Computed values

According to LAK on r2SCAN geometries, an O atom (bonded to 1 In, 2 Ga and 1 Zn at 1.86 to 2.29 Å) in amorphous InGaZnO4 (defect-free, quenched sample 5) (remark: such values missed their lab check; a learned potential made the glass) has a ¹⁷O quadrupolar coupling constant C_Q of -3.21 MHz.